First-principles data

Formula; Symmetry; Theory; Result
calcite (CaCO3); -; r2SCAN+U, scaled to measurement; r2SCAN+U-derived photon energy of Mn(II) emission 2.00 eV
MgCs2GeTe2Se2; Cc; HSE06+D3; "theoretical Eg (direct) 2.11 eV; theoretical band gap with SOC 1.98 eV; calculated density 4.55 g cm⁻³; energy relative to competing phases 40 meV/atom"